DFT results

Formula & Symmetry & System & Theory & Remark & Result \\
\hline
cluster of 4 Au atoms on the clean β-Si$_{3}$N$_{4}$(0001) surface & - & most stable cluster geometry obtained, surface reaction not included & GGA-PBEsol & the same calculation in r2SCAN+rVV10 missed its lab check; the surface is metastable, as it has a lower form & binding energy per atom against isolated adatoms (positive if bound) 0.68 eV; energy to detach one atom as an isolated adatom 0.69 eV; energy per atom relative to the bulk metal 0.38 eV; binding energy per atom against free atoms (positive if bound) 3.35 eV; energy to split into adsorbed clusters of 2 and 2 atoms 0.33 eV \\
reaction SbF$_{2}$Cl⁺(g) → SbFCl(g) + F⁺(g) & - & - & ωB97M-V//ωB97X-D3(BJ) & not checked against measurements & dissociation energy at 0 K 10.92 eV \\
the aqueous cleavage of the Si-N bond of Si(OH)2-NH in the ring Si(OH)2NH(SiH2NH) (a cluster model of silicon nitride) by water & - & 3 further explicit waters, in pure water, associative path & ωB97M-V/SMD//B3LYP-D4 & this method missed its lab check; ωB97M-V's Si-N barriers are far below those from measured etch rates & Gibbs energy barrier at 25 °C (largest rise from the reactants or any minimum reached first) 42.9 kJ/mol; log10 of the Eyring rate per bond in s⁻¹ (25 °C, in pure water) 5.3 \\
ZrN & Fm$\bar{3}$m, No. 225 & C interstitial, C kicks out one N and occupies its site, CH$_{4}$ and H$_{2}$ partial pressures of 1 bar each, neglecting compound formation & r²SCAN & not checked against measurements & log10 of the solubility in C atoms per host atom (100 °C) -60.9; log10 of the solubility in C atoms per host atom (400 °C) -31.2; log10 of the solubility in C atoms per host atom (800 °C) -17.2 \\
HfZrO4 & Pc & Ga on Hf's site, polar orthorhombic phase, Hf and Zr in alternate (001) planes, charge -2, spin 1/2, about C1 symmetry, nucleus: Zr with 7 O at 2.01 to 2.29 Å, 3.46 Å from the atom with the most spin & PBEsol on HSE06 geometries & this charge is never the stable one; the isotropic part lacks core polarization & axial ⁹¹Zr hyperfine coupling b (A∥ = a + 2b) -0.79 MHz \\
the reaction Pt(CH3)3(Cp)* → Pt(cyclo[CCHCHCHCH])(CH3)3* + H* on Si-terminated PtSi(011) (axes b < a < c) & - & - & rev-vdW-DF2 & this method puts whole depositions too far uphill & reaction energy (each species adsorbed separately) -1.56 eV \\
interstitial H in amorphous In-Zn oxide (In:Zn = 1:1) & - & 162-atom sample no. 4, Fermi level at the conduction band minimum, against ½H2 & HSE06 (relaxed in HSE06) & a learned potential made the glass; the activation energy is too high, to judge by measurements; corrected for the glass's own relaxation & lowest formation energy plus long-range migration barrier (charge +1) -0.08 eV \\
reaction Ru(CH3CH)Cp(CO)2* → RuCp(CO)2* + CH3CH* on Ru(10-11) & - & - & RPBE//rev-vdW-DF2 & this method puts whole depositions too far uphill & reaction energy (each species adsorbed separately) -0.90 eV \\
a free-standing (-111) film of 5 cation layers cut from monoclinic (P21/c) HfO2 & - & with 2 H2O taken up on each face per 44 Å² cell & r2SCAN+rVV10 & not checked against measurements & spacing between cation layers 1 and 2 (counted from the surface, mean of both faces) 3.141 Å; spacing between cation layers 2 and 3 (counted from the surface, mean of both faces) 3.149 Å \\
TiSi2 & Fddd & Sn migration by the vacancy mechanism, on Si's site, paired with a vacancy of Si, axes a < b < c & RPBE on r2SCAN geometries & not checked against measurements; activation energies built on it missed their lab check & migration barrier (within the (001) plane) 0.86 eV; upper bound on the migration barrier (in all three dimensions) 0.91 eV; top of the highest hop in which the guest moves (above the lowest guest-vacancy pair) 0.74 eV \\
water attack on SiH(GeH$_{3}$)$_{2}$–H (molecular model of SiGe) with Si–H bond scission in the aqueous phase & - & direct reaction in pure water with 3 more waters included explicitly, no intermediate adduct & r2SCAN-D4/SMD//B3LYP-D4 & this method missed its lab check; the change with temperature is unreliable & log10 of the Eyring rate per bond in s⁻¹ (80 °C, in pure water) -5.6; log10 of the Eyring rate per bond in s⁻¹ (160 °C, in pure water) -3.8 \\
gaseous Rh(acac)(cod) & - & name: (acetylacetonato)(1,5-cyclooctadiene)rhodium & ωB97M-V//ωB97X-D3(BJ) & not checked against measurements; the ion is at best metastable & adiabatic electron affinity -0.08 eV; anion vertical detachment energy 0.74 eV \\
inward C diffusion at stepped Mo(321) & - & from the most stable adsorbed state of C to its most stable absorbed state at depth ≤ 2.15 Å, at 1.8 atoms/nm² & BEEF-vdW + harmonic transition-state theory on rescaled rev-vdW-DF2 geometries and vibrations & - & log10 of the rate constant in s⁻¹ (200 °C) -5.9; log10 of the rate constant in s⁻¹ (300 °C) -2.6; log10 of the rate constant in s⁻¹ (400 °C) -0.3 \\
gas-phase reaction ZrCl3(NHMe) → ZrCl3 + NHMe & - & - & a collision-limit estimate on CCSD(T)//PBE0-D3(BJ) & not checked against measurements & log10 of an upper bound on the high-pressure rate constant in s⁻¹ (200 °C) -25.1; log10 of an upper bound on the high-pressure rate constant in s⁻¹ (300 °C) -17.5; log10 of an upper bound on the high-pressure rate constant in s⁻¹ (400 °C) -12.2 \\
amorphous In-Ga oxide (In:Ga = 2:1) & - & O atom (bonded to 4 In; 2.66 Å from the defect) at interstitial H (charge -1; as a hydroxyl; nearest metals In at 2.4 Å, In at 2.6 Å, In at 2.7 Å, In at 2.8 Å and Ga at 3.1 Å) & r²SCAN & such values missed their lab check; a learned potential made the glass; metals trap two of the electrons, and in HSE06 such forms are almost never as stable as charge +1; the sign means little, as η is near 1 & quadrupole coupling C_Q of ¹⁷O -2.65 MHz; field-gradient asymmetry η 0.95 \\
V_O near the interface of SiO$_{2}$ and Si$_{3}$N$_{4}$, with SiO$_{2}$ on top & - & a-Si$_{3}$N$_{4}$ side, 0.4 Å from interface 2, site with 2 Si nearest neighbors & r²SCAN & one site in one model; one charge is only metastable; the glass itself may hold the carrier; the same calculation in HSE06 missed its lab check & transition level above valence band of amorphous Si3N4 (+2/0) -0.09 eV; transition level above valence band of amorphous Si3N4 (+1/0) -0.47 eV \\
Ni$_{3}$Al & Pm$\bar{3}$m, No. 221 & one Cl atom captured by the Ni monovacancy, Cl coordinated by 4 Ni and 4 Al, vacancy formation energy included, Cl referenced to Cl$_{2}$ gas and removed Ni to elemental Ni & RPBE on rescaled r2SCAN geometries & not checked against measurements; run without spin, though r2SCAN would give the crystal moments & solution energy (without zero-point energy) 2.35 eV; solution energy (with zero-point energy from r2SCAN) 2.38 eV \\
amorphous SiO$_{2}$ with 4.1×10¹⁴ OH/cm² & - & reaction O-H* + MoOCl4 → O-MoOCl3* + HCl at a full inhibitor layer of bis(dimethylamino)dimethylsilane (bound by SiMe2(NMe2)2 + H* → SiC4H12N* + C2H7N; 2.1 per nm²), less one molecule per cell,, 10 Pa gas pressure, 1.45 nm² cell & transition-state theory on optB88-vdW//r2SCAN+rVV10 & not checked against measurements; one patch of a glass that a learned potential made; the reference layer relaxed to a lower form; the slab has a lower form; with estimated vibrations & log10 of the reverse rate constant in s⁻¹ (400 °C) 8.5; Arrhenius activation energy of desorption of the gaseous product (400 °C) 0.34 eV; log10 of the rate constant of desorption of the gaseous product in s⁻¹ (400 °C) 13.1; log10 of the reaction probability per collision (400 °C) -4.6 \\
amorphous Al2O3 on amorphous InGaZnO4 & - & Al atom (bonded to 4 O at 1.74 to 1.81 Å; 3.0 Å from the defect's centre; 1.3 Å into the amorphous Al2O3 from the interface) at an O vacancy (charge +2; 2.0 Å into the amorphous Al2O3 from the interface) in a stack & PBEsol ΔSCF on HSE06 geometries & atoms' shifts narrowly missed their lab check; one small model of the interface; includes a wider rearrangement of the stack; the frozen core made Al's shifts 12% off in test molecules; not converged with the cell's size & core-level Al 2p binding-energy shift (relative to the mean line inside the amorphous Al2O3 without the defect) 0.51 eV; initial-state part of the Al 2p shift (relative to the mean line inside the amorphous Al2O3 without the defect) 0.56 eV \\
H interstitial near the interfaces of HfO$_{2}$ on SiO$_{2}$ on Si(001) & - & 0.2 Å inside amorphous SiO$_{2}$ from interface 1 between SiO$_{2}$ and the upper (001) surface of Si, coordinated by 2 Si (q = +1) or 1 Si (q = -1) & TASK & one site in one model; its depth differs with its charge; the same calculation in HSE06 missed its lab check & transition level above valence band of Si (+1/-1) 0.47 eV \\
bixbyite Y$_{2}$O$_{3}$ & - & Ge-on-Y substitution complexed with a N-on-O substitution, charge state +4, C1 symmetry & r²SCAN & - & mean distance from N to 2 O neighbours (for the defect's N) 1.465 Å; net spin moment 0 μB \\
rutile TiO$_{2}$ supercell (8 formula units) with 4 Al and 4 Sb substituting for Ti atoms & - & lowest arrangement found, stress-free, space group P-421m, the ideal rutile cell's axes a ≤ b, single domain at 0 K and fixed strain & GGA-PBEsol & the same calculation in r2SCAN+rVV10 missed its lab check; undoped rutile TiO2 comes out much too soft & mean static permittivity 11.4; static permittivity along a 12.3; static permittivity along b 12.3; static permittivity along c 9.65 \\
gaseous InCl2(OCH2CF3) & - & name: dichloro(2,2,2-trifluoroethoxo)indium & r2SCAN-D4//ωB97X-D3(BJ) & not checked against measurements & vertical ionization energy 10.34 eV; adiabatic ionization energy 9.69 eV; vertical electron affinity 0.82 eV; adiabatic electron affinity 2.47 eV; anion vertical detachment energy 3.50 eV \\
isolated neutral Li–Ni diatomic system & - & most stable electronic state found, E = 0 for the dissociated atoms & scalar-relativistic CCSD(T) & not checked against measurements; less sure, as one determinant describes the pair poorly & interaction energy (1 Å apart) 11.67 eV; interaction energy (1.1 Å apart) 7.217 eV; interaction energy (1.2 Å apart) 4.630 eV; interaction energy (1.3 Å apart) 2.921 eV \\
Al2O3 on Al0.25Ga0.75N(0001) & - & O atom (bonded to 3 Al at 1.77 to 2.01 Å; 4.5 Å from the defect's centre; 5.1 Å into the amorphous Al2O3 from the interface at the N face (000-1) of Al0.25Ga0.75N) at an O vacancy (charge +2; 3.2 Å into the amorphous Al2O3 from the interface at the N face (000-1) of Al0.25Ga0.75N) in a stack & PBEsol ΔSCF on HSE06 geometries & atoms' shifts narrowly missed their lab check; one small model of the interface; the glass has partly ordered; includes a wider rearrangement of the stack; atoms move off their sites & core-level O 1s binding-energy shift (relative to the mean line inside the amorphous Al2O3 without the defect) -0.29 eV; initial-state part of the O 1s shift (relative to the mean line inside the amorphous Al2O3 without the defect) -0.19 eV; final-state (screening) part of the O 1s shift (relative to the mean line inside the amorphous Al2O3 without the defect) -0.10 eV \\
the gas-phase reaction YCl2(NHtBu) → YCl2 + NHtBu & - & - & a collision-limit estimate on r2SCAN-D4//PBE0-D3(BJ) & not checked against measurements & log10 of an upper bound on the high-pressure rate constant in s⁻¹ (200 °C) -22.6; log10 of an upper bound on the high-pressure rate constant in s⁻¹ (300 °C) -15.2; log10 of an upper bound on the high-pressure rate constant in s⁻¹ (400 °C) -10.0 \\
the gas-phase oxygen transfer RhCp + N2O → RhOCp + N2 & - & - & transition-state theory with Eckart tunneling on ωB97M-V//ωB97X-D3(BJ) & this method missed its lab check on rates; needs a change of spin, so may be far slower; overstated, as the saddle lies below the reactants & log10 of the rate constant in cm³ molecule⁻¹ s⁻¹ (100 °C, triplet path, high-pressure limit) -9.7; log10 of the rate constant in cm³ molecule⁻¹ s⁻¹ (200 °C, triplet path, high-pressure limit) -10.2; log10 of the rate constant in cm³ molecule⁻¹ s⁻¹ (300 °C, triplet path, high-pressure limit) -10.6; log10 of the rate constant in cm³ molecule⁻¹ s⁻¹ (400 °C, triplet path, high-pressure limit) -10.8 \\
amorphous In-Ga-Zn oxide (In:Ga:Zn = 1:3:2) & - & In atom (neighbours O at 2.08, 2.17, 2.21, 2.23, 2.28 and 2.37 Å; nearest metal Zn at 3.11 Å; 6.29 Å from the defect) at an O vacancy holding one H (charge 0; as H on metal; the missing O was bonded to 3 Ga; nearest metals Ga at 1.9 Å, Ga at 1.9 Å, Ga at 2.5 Å, Ga at 3.3 Å and Ga at 3.3 Å) & r²SCAN & a learned potential made the glass; this form is never the stable one in HSE06 & net s spin on the atom (in its PAW sphere) 0.002 electrons; net p spin on the atom (in its PAW sphere) 0.000 electrons; net d spin on the atom (in its PAW sphere) 0.000 electrons \\
In-Ga-O in the amorphous phase (In:Ga at. ratio 1:5) & - & In atom (bonded to 5 O; 3.37 Å from the defect) at an O vacancy holding one H (charge -1; as H on metal; the missing O was bonded to 3 Ga; nearest metals Ga at 2.1 Å, Ga at 2.2 Å, Ga at 2.3 Å, Ga at 3.1 Å and Ga at 3.7 Å) & HSE06 on r2SCAN geometries & such values missed their lab check, which had only other elements; a learned potential made the glass; metals trap two of the electrons, and in HSE06 such forms are almost never as stable as charge +1; includes a lasting rearrangement of the glass; the sign means little, as η is near 1 & quadrupole coupling C_Q of ¹¹⁵In 215 MHz \\
gas-phase reaction AlCl2(iPr-amd) → AlCl2 + iPr-amd & - & iPr-amd: N,N'-diisopropylacetamidinato & a collision-limit estimate on r2SCAN-D4//PBE0-D3(BJ) & not checked against measurements & log10 of an upper bound on the high-pressure rate constant in s⁻¹ (200 °C) -34.9; log10 of an upper bound on the high-pressure rate constant in s⁻¹ (300 °C) -25.2; log10 of an upper bound on the high-pressure rate constant in s⁻¹ (400 °C) -18.4 \\
gaseous ZnMe(OEt) & - & name: ethoxo(methyl)zinc & r2SCAN-D4//ωB97X-D3(BJ) & not checked against measurements; the ion is at best metastable & adiabatic electron affinity -0.04 eV; anion vertical detachment energy 0.85 eV \\
TaAs & I4$_{1}$md, No. 109 & self-supporting film (orientation (100), thickness 0.52 nm), 3 monolayers & r²SCAN & this method missed its lab check on elements' work functions & work function 4.72 eV \\